alpha-AuSe (space group C2/m) by rev-vdW-DF2 -> mass per unit volume 9.68 g cm⁻³, ΔE vs. competing phases -25 meV per atom, total DOS at the Fermi energy 0.14 per eV per atom
inverse spinel dizinc stannate (space group P4122), (210) facet by r2SCAN -> γ_surf 1.40 J/m²
CoAs2O6 (space group P-31m) by r2SCAN+U (remark: without LO-TO splitting) -> highest phonon wavenumber at q = 0 (without LO–TO splitting) 742 cm^-1
Zn3BeSe4 (space group P-43m), temperature: 300, grain: 1 by r2SCAN -> c-axis κ_lat at 300 K from first-principles Boltzmann transport (r²SCAN) 15.97 W m⁻¹ K⁻¹
calcium pyroniobate (space group P-31m), (10-10) facet by r2SCAN -> γ_surf 0.50 J/m²
β-calcium orthosilicate, temperature: 300 by Boltzmann equation in the hybrid HSE06 -> average lattice thermal conductivity at 300 K from the Boltzmann transport equation (HSE06) 2.44 W m⁻¹ K⁻¹, min. principal κL (300 K, BTE, HSE06) 2.18 W m⁻¹ K⁻¹, HSE06 Boltzmann-transport lattice thermal conductivity anisotropy (highest/lowest direction) at 300 K 1.30, average fractional linewidth Γ/ω at T = 300 K from the HSE06 phonon BTE 3.25 %, coherence fraction κC/κL at 300 K (HSE06, BTE) 28.69 %
AsOYZn (space group P4/nmm) by r2SCAN+rVV10 -> ΔEf -2.06 eV/atom
O8Pb3Si (space group P3221) by r2SCAN -> ΔEf -1.26 eV/atom